Calculated properties

the relaxation of a second structure type (r²SCAN) run on chalcopyrite CdSiAs2 finished: uncorrected DFT energy gap of the phase isostructural with α-NaFeO2 = 0.00 eV